With r2SCAN+rVV10, we obtain for FrGeH$_{3}$ (Pmn2$_{1}$, No. 31) an occupation n_4s per Ge atom of 1.5, a Ge 4s-band center vs. VBM (occupied states) of -7.43 eV, an occupation n_4p per Ge atom of 2.9, a Ge 4p-band center vs. VBM (occupied states) of -2.64 eV, an occupation n_1s per H atom of 1.1 and a H 1s-band center vs. VBM (occupied states) of -4.65 eV.
With r2SCAN, we obtain for InPd$_{8}$Ge$_{2}$ (C2/m, No. 12) an occupation n_4s per Ge atom of 1.4, a mean energy of the filled germanium 4s states measured from the Fermi level of -9.60 eV, an occupation n_4p per Ge atom of 2.6 and a mean energy of the filled germanium 4p states measured from the Fermi level of -4.33 eV.
Calculations on Rh2CuSn2 (Pmma) with r2SCAN yield an occupation n_5p per Sn atom of 2.6 and a mean energy of the filled tin 5p states measured from the Fermi level of -3.83 eV.
With r2SCAN+rVV10, we obtain for K$_{2}$Pb$_{3}$C$_{3}$O$_{9}$F$_{2}$ (P6$_{3}$/mmc, No. 194) an occupation n_3p per K atom of 6.0, a K 3p-band center vs. VBM (occupied states) of -11.76 eV, an occupation n_6s per Pb atom of 1.9, a Pb 6s-band center vs. VBM (occupied states) of -5.20 eV, an occupation n_6p per Pb atom of 0.9 and a Pb 6p-band center vs. VBM (occupied states) of -3.62 eV.